Simulation summary

* rock-salt scandium monosulphide: PET-OMAD-S (machine-learned potential) bulk modulus 105 GPa
* ZrTi3C4 (Pm-3m): PET-OMAD-S (machine-learned potential) bulk modulus 228 GPa
* RuWMo2 (Fm-3m): PBEsol bulk modulus 297 GPa
* In4SbAs3 (P-43m): PET-OMAD-S (machine-learned potential) bulk modulus 52 GPa